Computed values

Within PBEsol+D3, a two-dimensional crystal of GaTe (gallium telluride) (+4% uniaxial strain in its plane, at right angles to a shortest lattice vector, other dimensions held) is found to have a me* of 0.21 m0.

Within PBEsol, ordered TiPtGe0.5Si0.5 [R3m] (+1% biaxial strain in the (11-20) plane) (remark: doubtful) is found to have a me* of 0.53 m0.

Ge3HfO8 [C2/m] was studied in rev-vdW-DF2, where its me* equals 0.27 m0.

ilmenite NiTiO3 [R-3] was studied in AM05, where its me* equals 2.21 m0.

ordered PbZr0.5Hf0.5O3 [Fm-3m] was studied in PBE+rVV10L, where its me* equals 0.27 m0.

La3ReO8 (lanthanum rhenium oxide) [Cmcm] was studied in PBE (remark: doubtful), where its me* equals 2.54 m0.

LiBiTi2O6 (lithium bismuth titanium oxide) [R3] (+1% biaxial strain in the (0001) plane) was studied in r2SCAN (remark: doubtful), where its me* equals 1.69 m0.

Within PBE, W2MoO9 (tungsten molybdenum oxide) [Cmmm] (+3.6% biaxial strain in the (001) plane, other dimensions held) (remark: doubtful: the gap is so narrow that the bands may be inverted) is found to have a me* of 0.24 m0.